Calculated properties

## gas-phase reaction InH2Et → InH2 + Et
ωB97M(2)//PBE0-D3(BJ) results
remark: not checked against measurements
bond dissociation enthalpy, ΔH_298: 251.4 kJ/mol

## gas-phase reaction Rh(EtCp)(cod) → Rh(cod) + EtCp, cod: 1,5-cyclooctadiene
r2SCAN-D4//PBE0-D3(BJ) results
remark: not checked against measurements
bond dissociation enthalpy, ΔH_298: 376.9 kJ/mol

## the gas-phase reaction SiH2(NEt2)2 → SiH2(NEt2) + NEt2
CCSD(T)//PBE0-D3(BJ) results
remark: not checked against measurements
bond dissociation enthalpy, ΔH_298: 388.7 kJ/mol

## the gas-phase reaction BCl2(NH2) → BCl2 + NH2
r2SCAN-D4//PBE0-D3(BJ) results
remark: not checked against measurements
bond dissociation enthalpy, ΔH_298: 534.8 kJ/mol

## gas-phase reaction Ge(OH)3 → Ge(OH)2 + OH
ωB97M(2)//PBE0-D3(BJ) results
remark: not checked against measurements
bond dissociation enthalpy, ΔH_298: 199.5 kJ/mol

## gas-phase reaction SH2 → SH + H
CCSD(T)//PBE0-D3(BJ) results
remark: not checked against measurements
bond dissociation enthalpy, ΔH_298: 377.7 kJ/mol

## gas-phase reaction SeCl(OEt) → SeCl + OEt
ωB97M(2)//PBE0-D3(BJ) results
remark: not checked against measurements
bond dissociation enthalpy, ΔH_298: 238.6 kJ/mol

## the gas-phase reaction ZnMeCl → ZnCl + Me
PBE0-D3(BJ) results
remark: the same calculation in ωB97M-V missed its lab check
bond dissociation enthalpy, ΔH_298: 304.1 kJ/mol
reaction entropy change at 298 K, 1 bar: 150 J/(mol K)

## gas-phase reaction Zr(NEt2)(OMe)3 → Zr(NEt2)(OMe)2 + OMe
PBE0-D3(BJ) results
remark: not checked against measurements
bond dissociation enthalpy, ΔH_298: 447.1 kJ/mol
reaction entropy change at 298 K, 1 bar: 175 J/(mol K)

## gas-phase reaction HfF2(OH)2 → HfF(OH)2 + F
ωB97M(2)//PBE0-D3(BJ) results
remark: not checked against measurements
bond dissociation enthalpy, ΔH_298: 659.5 kJ/mol

## gas-phase reaction Ti(OtBu)4 → Ti(OtBu)3 + OtBu
PBE0-D3(BJ) results
remark: not checked against measurements
bond dissociation enthalpy, ΔH_298: 396.1 kJ/mol
reaction entropy change at 298 K, 1 bar: 238 J/(mol K)

## the gas-phase reaction GaMe2(OH) → GaMe2 + OH
ωB97M-V//PBE0-D3(BJ) results
remark: not checked against measurements
bond dissociation enthalpy, ΔH_298: 453.6 kJ/mol
G(products) − G(reactants) at 298 K and 1 bar: 410 kJ/mol
G(products) − G(reactants) at 500 K and 1 bar: 380 kJ/mol
G(products) − G(reactants) at 700 K and 1 bar: 350 kJ/mol